Computed values

At the r²SCAN level, TlHoW2O8 (C2/c) shows a formation energy of -2.60 eV/atom.

At the PBEsol level, Ti9O2N8 (0001) (R-3m) shows a work function of 5.63 eV.

According to r²SCAN, Nb3Ru (P4/mmm) has a formation energy of -0.22 eV/atom.

According to r²SCAN, RbMgAs (P4/nmm) has a calculated density of 3.57 g/cm3, a decomposition energy ΔEd (compound minus competing phases) of -116 meV atom⁻¹ and an atomization energy per atom of 2.60 eV/atom.